formula, space group, system, functional, "ρ_ph(77 K) from Ziman's formula (r2SCAN, with any SOC correction) [uOhm cm]"
HfTaAlC, P-6m2, -, "the Boltzmann equation for a metal (r2SCAN, scaled by Ziman's formula, with PBEsol's spin-orbit correction)", 3.66
SnAg6Mg, "Pmm2, orthorhombic", spin-orbit: if heavy, "the Boltzmann equation for a metal (r2SCAN, scaled by Ziman's formula, with PBEsol's spin-orbit correction)", 1.79
Bi3In3Zr10, "P-62m, hexagonal", -, "the Boltzmann equation for a metal (r2SCAN, scaled by Ziman's formula, with PBEsol's spin-orbit correction)", 16.40
TiTc2Bi, Fm-3m, spin-orbit: if heavy, "the Boltzmann equation for a metal (r2SCAN, scaled by Ziman's formula, with PBEsol's spin-orbit correction)", 2.29
Ta7RaO9, "P4/mmm, tetragonal", -, "the Boltzmann equation for a metal (r2SCAN, scaled by Ziman's formula, with PBEsol's spin-orbit correction)", 5.01
Nb2TaC2, "R-3m, rhombohedral", -, "the Boltzmann equation for a metal (r2SCAN, scaled by Ziman's formula, with PBEsol's spin-orbit correction)", 1.66
IrTc, "P-6m2, hexagonal", -, "the Boltzmann equation for a metal (r2SCAN, scaled by Ziman's formula, with PBEsol's spin-orbit correction)", 1.09
ScHf3N4, Pm-3m, -, "the Boltzmann equation for a metal (r2SCAN, scaled by Ziman's formula, with PBEsol's spin-orbit correction)", 1.41
PtNbSi, "Pnma, orthorhombic", -, "the Boltzmann equation for a metal (r2SCAN, scaled by Ziman's formula, with PBEsol's spin-orbit correction)", 22.77
Zn2Ni5Ta, "P4/mmm, tetragonal", spin-orbit: if heavy, "the Boltzmann equation for a metal (r2SCAN, scaled by Ziman's formula, with PBEsol's spin-orbit correction)", 7.06
Hf2NiGa3, Cm, -, "the Boltzmann equation for a metal (r2SCAN, scaled by Ziman's formula, with PBEsol's spin-orbit correction)", 6.75
Hf4BN3, "R-3m, rhombohedral", spin-orbit: if heavy, "the Boltzmann equation for a metal (r2SCAN, scaled by Ziman's formula, with PBEsol's spin-orbit correction)", 4.05
HfSiSe, "P4/nmm, tetragonal", -, "the Boltzmann equation for a metal (r2SCAN, scaled by Ziman's formula, with PBEsol's spin-orbit correction)", 2.21
ReOs3Si4, R3, -, "the Boltzmann equation for a metal (r2SCAN, scaled by Ziman's formula, with PBEsol's spin-orbit correction)", 13.95
Ta2Ge, Pnma, -, "the Boltzmann equation for a metal (r2SCAN, scaled by Ziman's formula, with PBEsol's spin-orbit correction)", 8.63
ZrHfSb, "Pnma, orthorhombic", -, "the Boltzmann equation for a metal (r2SCAN, scaled by Ziman's formula, with PBEsol's spin-orbit correction)", 11.43
hP12-WB2, -, -, "the Boltzmann equation for a metal (r2SCAN, scaled by Ziman's formula, with PBEsol's spin-orbit correction)", 1.39
LiHf3Te6, P-3m1, -, "the Boltzmann equation for a metal (r2SCAN, scaled by Ziman's formula, with PBEsol's spin-orbit correction)", 29.83
PdAu3, I4/mmm, -, "the Boltzmann equation for a metal (r2SCAN, scaled by Ziman's formula, with PBEsol's spin-orbit correction)", 0.55
Ta3HfC2, "P-3m1, trigonal", spin-orbit: if heavy, "the Boltzmann equation for a metal (r2SCAN, scaled by Ziman's formula, with PBEsol's spin-orbit correction)", 9.33
ordered Hf0.75Zr0.25N, "P6_3/mmc, hexagonal", -, "the Boltzmann equation for a metal (r2SCAN, scaled by Ziman's formula, with PBEsol's spin-orbit correction)", 6.60
GaNiTa4, "P4/mcc, tetragonal", -, "the Boltzmann equation for a metal (r2SCAN, scaled by Ziman's formula, with PBEsol's spin-orbit correction)", 12.86
TaNb4C5, Immm, -, "the Boltzmann equation for a metal (r2SCAN, scaled by Ziman's formula, with PBEsol's spin-orbit correction)", 3.27
Sn2Ni2ZrSc, "R3m, rhombohedral", -, "the Boltzmann equation for a metal (r2SCAN, scaled by Ziman's formula, with PBEsol's spin-orbit correction)", 8.10
InPa, "P-6m2, hexagonal", -, "the Boltzmann equation for a metal (r2SCAN, scaled by Ziman's formula, with PBEsol's spin-orbit correction)", 2.12
Pt3YGe, "P4mm, tetragonal", -, "the Boltzmann equation for a metal (r2SCAN, scaled by Ziman's formula, with PBEsol's spin-orbit correction)", 4.24
Zr2SiAsPo2, "P-4m2, tetragonal", -, "the Boltzmann equation for a metal (r2SCAN, scaled by Ziman's formula, with PBEsol's spin-orbit correction)", 3.17
Sc4SbTe4, "C2/m, monoclinic", -, "the Boltzmann equation for a metal (r2SCAN, scaled by Ziman's formula, with PBEsol's spin-orbit correction)", 5.50
In2Pt8As, "P4/mmm, tetragonal", -, "the Boltzmann equation for a metal (r2SCAN, scaled by Ziman's formula, with PBEsol's spin-orbit correction)", 6.82
YAuIn2, Cmcm, spin-orbit: if heavy, "the Boltzmann equation for a metal (r2SCAN, scaled by Ziman's formula, with PBEsol's spin-orbit correction)", 8.52
Cu3IrLa2, "R-3m, rhombohedral", spin-orbit: if heavy, "the Boltzmann equation for a metal (r2SCAN, scaled by Ziman's formula, with PBEsol's spin-orbit correction)", 26.18
Sn3Te4, "R-3m, rhombohedral", spin-orbit: if heavy, "the Boltzmann equation for a metal (r2SCAN, scaled by Ziman's formula, with PBEsol's spin-orbit correction)", 22.24